Calculated properties

3C-SiC, H interstitial (Hᵢ), net charge -1 e by HSE06 -> separation between the hydrogen atom and each of its 4 nearest silicon atoms 1.81 Å, H–Si bond-stretching force constant (4 nearest Si neighbours) 0.1 eV/Å², separation between the hydrogen atom and each of its 6 nearest carbon atoms 2.22 Å, H–C bond-stretching force constant (6 nearest C neighbours) 3.3 eV/Å²
β-Si3N4 in P63/m, interstitial H next to interstitial H, charge 0, C3h symmetry, local vibrational mode: the only one, mainly a stretch of H-H by r2SCAN -> mode kinetic energy fraction on one of the two defect H atoms 0.50, E_kin(atom)/E_kin(mode) for the other of the two H atoms in the defect 0.50, angle between the c axis and the displacement of the other of the two H atoms in the defect 0 deg
am-InGaZnO₄ with a surface OH concentration of 6.9 per nm², Cl atom (bonded to Si) of intact adsorbed SiH2Cl2, surface concentration Γ = 0.86 nm⁻² by r²SCAN+rVV10 (remark: one small patch, and a learned potential made the glass; the surface is metastable, as it has a lower form; at best metastable, as a reacted form is lower) -> bond length d(Cl-Si) 2.11 Å, height h above the top non-H atom of the adsorbate-free slab -1.3 Å
non-polar orthorhombic (Pbcn) Hf0.5Zr0.5O2 with Ti on 9.38% of the cation sites, stress-free, one quasi-random Zr15Hf14Ti3O64 cell by r²SCAN+rVV10 -> V per cation 35.89 Å3
bare Ru(0001) surface, C atom (bonded to 3 H and C) of intact adsorbed EtSH, surface concentration Γ = 0.99 nm⁻² by PBEsol ΔSCF on r²SCAN+rVV10 geometries (remark: its lab check passed, but had no case like this; at best metastable, as a reacted form is lower) -> C 1s XPS peak position on a Fermi-referenced binding-energy scale calibrated with one measured line 285.07 eV
LuCd₂ in P6/mmm, single-crystalline, (112̄0) top surface, I ∥ [0001], specularity parameter p = 0 at all surfaces by PBEsol + a Boltzmann size-effect model (remark: not checked against measurements; its bulk resistivity comes from a calculation that missed its lab check; the phonons aren't converged; the lattice has imaginary phonons at 295 K in one or more functionals) -> electrical resistivity as a 5 nm thin film at 295 K 17.5 μΩ cm, electrical resistivity as a 10 nm thin film at 295 K 15.2 μΩ cm, electrical resistivity as a 20 nm thin film at 295 K 14.0 μΩ cm
Al₂Lu in Fd3̄m, Al_Lu–V_Lu defect complex by r2SCAN (remark: not checked against measurements) -> binding energy (positive = bound) for Lu vacancy and Al on Lu's site -0.09 eV
bare W(110) surface, N atom (bonded to H and 2 C, and to W of the surface) of intact adsorbed pyrrole, surface concentration Γ = 0.88 nm⁻² by r²SCAN ΔSCF on r²SCAN+rVV10 geometries (remark: not checked against measurements) -> core-level N 1s binding-energy shift (relative to N bonded to H and 2 C in gaseous pyrrole, after adding the adsorbate-free surface's work function) -1.42 eV, initial-state part of the N 1s shift (relative to N bonded to H and 2 C in gaseous pyrrole, after adding the adsorbate-free surface's work function) 1.55 eV, final-state (screening) part of the N 1s shift (relative to N bonded to H and 2 C in gaseous pyrrole, after adding the adsorbate-free surface's work function) -2.97 eV
zinc-blende GaP in F4̄3m, V_Ga-mediated Al_Ga diffusion, path: the lowest for long-range travel, charge -3 by r2SCAN (remark: a rival form or path lies close; not checked against measurements) -> minimum eigenvalue of ΔP_ij = P_ij(saddle) − ⟨P_ij(ground state)⟩, averaged over orientations, P being the elastic dipole tensor (positive for expansion) -4.2 eV, ΔP_2 (ΔP_1 ≤ ΔP_2 ≤ ΔP_3), principal values of the saddle-point elastic dipole minus the orientation-averaged ground-state dipole, positive = expansive -1.0 eV, maximum eigenvalue of the elastic dipole difference P_saddle − ⟨P_gs⟩, with ⟨ ⟩ the average over orientations (positive = expansive) 5.5 eV
B-doped Ir Σ5 (310)[001] symmetric tilt grain boundary (fcc), 1 solute atom per 0.94 nm² by RPBE (remark: only its sign in r2SCAN was checked against measurements) -> Rice-Wang change in work of separation per solute atom, solute left in its as-cleaved position (negative if embrittling) -0.18 eV
the gas-phase dissociation SiH2(py) → SiH(py) + H, py: pyridine by PBE0-D3(BJ)//ωB97X-D3(BJ) (remark: not checked against measurements) -> bond strength (BDE, 0 K) 2.86 eV
germanium (100) surface, 2×1 dimer reconstruction, with one hydrogen atom on each dimer atom, reaction BuSH → SBu* + H* (by S-H scission; BuSH = butanethiol), supercell area 1.28 nm², p_gas = 10 Pa by transition-state theory on ωB97M-V//r²SCAN+rVV10 (remark: r2SCAN+rVV10 missed its lab check on sticking probabilities) -> E_a(from adsorbed state, 250 °C) in the Arrhenius rate law 1.57 eV, log10 of the rate constant from the adsorbed state in s⁻¹ at 250 °C -2.9, log10 of the rate constant of the reverse reaction in s⁻¹ at 250 °C -2.4, log10(r_fwd / s⁻¹) per site at 250 °C, reverse reaction neglected -11.4
Pca21-phase HfO₂ in which Zr fills adjacent cation planes normal to a in turn, on 75% of the cation sites, σ = 0, Zr₂₄Hf₈O₆₄ cell, uniform +P → tetragonal → −P switching by r²SCAN+rVV10 -> transition-state cell volume normalized per cation site 33.76 Å3, calculated bandgap energy (at the transition state) 4.73 eV
amorphous In-Ga-Zn oxide (In:Ga:Zn = 1:1:2), Ga atom (bonded to 4 O at 1.83 to 1.87 Å), defect-free, quenched sample 6 by r²SCAN with semicore states (remark: such values missed their lab check; a learned potential made the glass) -> ⁷¹Ga quadrupolar coupling constant C_Q -16.9 MHz
Cu substituting for Si at the tetragonal MoSi₂(110)/Ti-terminated TiN(111) coincidence interface, one solute per 0.71 nm² of interface, lattice-matched at 4:9 surface cells with a 0.1° twist, mismatch strain of 0.9% and 0.6% taken up by TiN by r2SCAN (remark: this method missed its lab check; an idealized interface, with no sites tried inside the TiN; the conductor would break within itself first) -> Rice-Wang change in work of separation per solute atom, solute on the TiN fracture surface (negative if embrittling) 0.39 eV, change in work of separation per unit area, solute on the TiN fracture surface 0.09 J m⁻²
amorphous SiBCN network in which 8% of the atoms are hydrogen (simulation cell Si₂₈B₂₄N₅₄C₈H₁₀), one H2O molecule, most stable location in one simulation box, center-to-nearest-atom distance in undisturbed glass: 2.28 Å, shortest contact: O···Si 2.20 Å by PBE0-D3(BJ) on r²SCAN+rVV10 geometries (remark: not checked against measurements; the glass is a bond-switching model; for the intact gas, which may also react with the glass) -> dissolution energy (referenced to the free gas, negative if favorable) -0.83 eV
RuO4 adsorbed on Al-terminated RuAl(100) precovered with 2.8 CH3CH(CH2)CH3 per nm², 1.07 nm² cell by r²SCAN+rVV10//rev-vdW-DF2 (remark: the same calculation in rev-vdW-DF2 missed its lab check on clean surfaces; the surface itself rearranges; the layer rearranges into a higher form than its reference, and a lower one may exist) -> adsorption energy, with more negative values meaning stronger binding -7.93 eV, coverage-induced change in adsorption energy from the clean surface (positive if weaker) 0.35 eV
cyclo[C(CH₃)CH₂CH₂CH₂CH₂CH₂]* → cyclo[C(CH₃)CH₂CH₂CH₂CH₂CH]* + H* on Mo(110) by RPBE//rev-vdW-DF2 (remark: not checked against measurements) -> reaction energy for separately adsorbed reactants and products -0.51 eV
amorphous In-Ga oxide (In:Ga = 3:1), O atom (bonded to 2 In and 1 Ga; 3.83 Å from the defect) at an O vacancy holding one H (charge +1; as H on metal; the missing O was bonded to 3 In and 1 Ga; nearest metals Ga at 1.8 Å, In at 2.3 Å, In at 2.4 Å, In at 2.8 Å and In at 3.7 Å) by r2SCAN (remark: such values missed their lab check; a learned potential made the glass) -> nuclear quadrupole coupling constant C_Q of ¹⁷O 5.29 MHz, η_Q 0.28
the aqueous oxidation of the Si-Si bond of SiH2(OH)-Si(OH)3 (a cluster model of silicon) by H2O2, 3 further explicit waters, etchant at 1 mol/L, multistep oxidation by r²SCAN-D4/SMD//B3LYP-D4 (remark: this method missed its lab check) -> Gibbs free energy of association of the separated reactants into the reactant complex at 25 °C 5.1 kJ/mol, G(adduct intermediate) − G(separated reactants) at 25 °C 60.5 kJ/mol, ΔG‡ of TS2 for Si–O formation with Si–Si cleavage, O–O cleavage and H transfer at 25 °C, measured from the separated reactants 47.7 kJ/mol, product-complex free energy at 25 °C, referenced to the free reactants -575.9 kJ/mol
P21/c monoclinic phase of Hf₀.₅Zr₀.₅O₂ with Pb dopants at 9.38% of cation sites and charge-neutralizing O vacancies at 4.69% of sites, cell and ions relaxed to zero stress, single Zr₁₅Hf₁₄Pb₃O₆₁ SQS cell by PBEsol -> mean static dielectric constant at fixed strain 22.1, lowest principal static dielectric constant at constant strain 19.5, intermediate principal static κ at fixed strain 22.3, largest principal static relative permittivity ε^S 24.4
InP (001) (2x4 mixed-dimer reconstruction, otherwise clean), reaction Cl* + H* → HCl(g) (recombinative desorption) at the two atoms of one dimer (In-Cl and P-H), in-plane supercell area 2.77 nm² by HSE06-D3(BJ)//r²SCAN+rVV10 (remark: not checked against measurements) -> ΔE_rxn (separated products) 1.60 eV
hydroxylated monoclinic HfO₂ (001) surface with 7.6 bridging OH/nm², after uptake of 3.8 HCl/nm², 1.05 nm² slab cell by r²SCAN+rVV10 -> mean net atomic charge (Bader) before modification, surface Hf that gains 1 added Cl neighbors 2.69 e, post-modification mean Bader charge of surface Hf bound to 1 added Cl 2.72 e, mean interatomic distance, prior to modification, along the Hf–O back bonds that stay intact, for surface Hf binding 1 added Cl 2.093 Å, mean d(Hf–O) of intact back bonds, post-modification, surface Hf with 1 added Cl 2.135 Å
single NH₃ molecule on freestanding graphene with a pore formed by removing one six-carbon ring and substituting N for the 6 edge atoms, physisorbed configuration by r²SCAN+rVV10 -> largest shift in position of a sheet atom 0.02 Å, total m_spin 0.00 μ_B
the fcc Cu(111) / Y-terminated CrB-type YSi(010) junction, listed from the bottom up, matched at 6:2 surface cells, strained by up to 1.1%, close-packed rows parallel by r2SCAN (remark: this method missed its lab check; an idealized interface) -> W_ad (YSi on Cu) 2.01 J m⁻²
zinc-blende GaAs in F4̄3m, substitutional Sr on the Ga site (Sr_Ga) by r²SCAN with HSE06 band edges (remark: a further charge may be stable; this method missed its lab check) -> highest stable charge q 0.00 e, minimum stable charge state -1 e
the reaction 3/2 MoSi2(s) + MoO2Br2(g) → 1/2 Mo5Si3(s) + SiO2(s) + 1/2 SiBr4(g) by optB88-vdW//rev-vdW-DF2 (remark: this method missed its lab check, putting depositions too far uphill) -> electronic energy of reaction -4.32 eV, free energy change of the reaction at 200 °C, 1 bar of each gas -3.65 eV, free energy change of the reaction at 300 °C, 1 bar of each gas -3.52 eV, free energy change of the reaction at 400 °C, 1 bar of each gas -3.40 eV
unimolecular decomposition of GeH₂FCl(g) to GeHFCl(g) and H(g) by PBE0-D3(BJ)//ωB97X-D3(BJ) (remark: not checked against measurements) -> bond strength (BDE, 0 K) 3.33 eV
bare Pt(111), tricarbonyl(1,3-cyclohexadiene)ruthenium adsorbed, 1.07 nm² cell, gas at 10 Pa by transition-state theory on rev-vdW-DF2//r²SCAN+rVV10 (remark: this method missed its lab check on desorption; its electronic state is in doubt; the adsorbed molecule has a nearly broken bond) -> lg θ_eq for molecular adsorption at 250 °C, with no reactions considered 0.0
single gas-phase pair of neutral C and Ag atoms, head-on impact, CM-frame energies, lowest electronic state obtained by scalar-relativistic CCSD(T) (remark: not checked against measurements) -> closest-approach distance at 1 eV 1.531 Å, closest-approach distance at 3 eV 1.432 Å, closest-approach distance at 10 eV 1.253 Å, closest-approach distance at 30 eV 1.044 Å, closest-approach distance at 100 eV 0.812 Å, closest-approach distance at 300 eV 0.620 Å
gas-phase reaction TaCl2(OH)3 → TaCl2(OH)2 + OH by ωB97M(2)//PBE0-D3(BJ) (remark: not checked against measurements) -> enthalpy of bond dissociation at 298 K 457.8 kJ/mol
the gas-phase dissociative ionization e⁻ + GeCl(OH)2 → Ge(OH)2 + Cl⁺ + 2 e⁻ by r²SCAN-D4//ωB97X-D3(BJ) (remark: not checked against measurements) -> thermochemical threshold E_th(0 K) 15.10 eV